r2SCAN+U run on WNaF6 in C2/m (remark: the magnetic order is undecided) finished: largest local moment = 0.45 μ_B, μ0M = 0.09 T, min(E_non-FM) − EFM = 0.0 meV per magnetic atom
PBE+U run on Fe2NaOF5 in Imm2 finished: largest local moment = 3.74 μ_B, μ0M = 0.00 T, min(E_non-FM) − EFM = -256 meV per magnetic atom
r2SCAN+U run on TaFeMg2O6 in R3 finished: largest local moment = 3.95 μ_B, μ0M = 0.00 T, min(E_non-FM) − EFM = -6.1 meV per magnetic atom
r2SCAN+U run on MnICl in Pmm2 finished: largest local moment = 4.35 μ_B, μ0M = 0.00 T, min(E_non-FM) − EFM = -34 meV per magnetic atom
r2SCAN+U run on PdMnF6 in R-3 finished: largest local moment = 2.66 μ_B, μ0M = 0.58 T, min(E_non-FM) − EFM = 1 meV per magnetic atom
r2SCAN run on CaCuO5P in C2/c (remark: the magnetic order is undecided) finished: largest local moment = 0.33 μ_B, μ0M = 0.10 T, abs((N_↑ − N_↓)/(N_↑ + N_↓)) at EF = 2 %, min(E_non-FM) − EFM = 0.0 meV per magnetic atom
r2SCAN+rVV10 run on TiCsBr4 in Cmcm finished: largest local moment = 0.85 μ_B, μ0M = 0.00 T, min(E_non-FM) − EFM = -17 meV per magnetic atom
r2SCAN run on GdP in Fm-3m finished: largest local moment = 7.02 μ_B, μ0M = 0.00 T, abs((N_↑ − N_↓)/(N_↑ + N_↓)) at EF = 0.0 %, min(E_non-FM) − EFM = -1 meV per magnetic atom
r2SCAN run on CoCuO3 in R-3 finished: largest local moment = 0.82 μ_B, μ0M = 0.00 T, min(E_non-FM) − EFM = -29 meV per magnetic atom
r2SCAN+rVV10 run on ThNTe in P4/nmm finished: largest local moment = 0.37 μ_B, μ0M = 0.00 T, abs((N_↑ − N_↓)/(N_↑ + N_↓)) at EF = 0.0 %, min(E_non-FM) − EFM = -9.2 meV per magnetic atom
r2SCAN run on LaPaAl2 in Amm2 (remark: the magnetic order is undecided) finished: largest local moment = 0.97 μ_B, μ0M = 0.00 T, abs((N_↑ − N_↓)/(N_↑ + N_↓)) at EF = 0.0 %, min(E_non-FM) − EFM = -2 meV per magnetic atom
r2SCAN+U run on LaCoO3 in R-3c finished: largest local moment = 2.95 μ_B